| crystal | symmetry | functional | ρ [g/cm^3] | signed distance to the hull of all other phases (positive above) [meV per atom] | cohesive energy of the solid [eV atom⁻¹] | DOS at E_F [per eV per atom] |
|---|---|---|---|---|---|---|
| LiMg3 | P63/mmc | r2SCAN | 1.54 | 15 | 1.71 | 0.34 |